First-principles data

Formula & Symmetry & System & Functional & Remark & Result \\
\hline
CaMnFeAs$_2$ & I-4m2 & - & LDA & - & density of electronic states g(E) within roughly 0.2 eV on either side of the Fermi level 0.742 states/eV per atom; spin polarization near E$_F$ -44.97 %; max. atomic spin moment m$_s$ 2.074 μ_B \\
L12 Fe$_3$Pt & - & (111) surface, 8.6 Å film & vdW-DF-cx & - & density of electronic states g(E) within roughly 0.2 eV on either side of the Fermi level 1.200 states/eV per atom; spin polarization near E$_F$ -77.60 %; max. atomic spin moment m$_s$ 2.897 μ_B \\
AgCu & C2/m & (001) surface, 17.2 Å film & vdW-DF-C09 & - & density of electronic states g(E) within roughly 0.2 eV on either side of the Fermi level 0.290 states/eV per atom \\
HfSTe & P3m1 & - & PBE+D3(BJ) & - & density of electronic states g(E) within roughly 0.2 eV on either side of the Fermi level 0.220 states/eV per atom \\
TiCoNiSi$_6$ & I4mm & - & r²SCAN & - & density of electronic states g(E) within roughly 0.2 eV on either side of the Fermi level 0.302 states/eV per atom \\
RhPt & R-3m & (11-20) surface, 9.7 Å film & PBE & - & density of electronic states g(E) within roughly 0.2 eV on either side of the Fermi level 1.910 states/eV per atom \\
BaNi2PAs & I4mm & (100) surface, 7.9 Å film & PBEsol & - & density of electronic states g(E) within roughly 0.2 eV on either side of the Fermi level 0.836 states/eV per atom \\
ZrVWC$_2$ & R3m & (11-20) surface, 4.6 Å film & r²SCAN & - & density of electronic states g(E) within roughly 0.2 eV on either side of the Fermi level 0.477 states/eV per atom \\
CoNiCu & Imm2 & (110) surface, 10.1 Å film & PBEsol & - & density of electronic states g(E) within roughly 0.2 eV on either side of the Fermi level 1.132 states/eV per atom; spin polarization near E$_F$ -73.78 %; max. atomic spin moment m$_s$ 1.749 μ_B \\
HfZr$_2$N$_3$ & Pmmn & (010) surface, 6.9 Å film & PBE & doubtful & density of electronic states g(E) within roughly 0.2 eV on either side of the Fermi level 0.320 states/eV per atom \\
LaIrSi$_3$ & I4mm & (100) surface, 6.4 Å film & r²SCAN & - & density of electronic states g(E) within roughly 0.2 eV on either side of the Fermi level 0.337 states/eV per atom \\
Ni & - & (111) slab, about 14 Å thick & AM05 & - & density of electronic states g(E) within roughly 0.2 eV on either side of the Fermi level 1.651 states/eV per atom; spin polarization near E$_F$ -79.61 %; max. atomic spin moment m$_s$ 0.714 μ_B \\